Zn8O2(BO3)3(OH)3 (R32): calculated and measured properties

Density
- experiment: 3.956 g/cm³ (X-ray density, X-ray diffraction)
- calculated, DFT-r2SCAN: 3.87 g/cm³
- calculated, r2SCANh: 3.89 g/cm³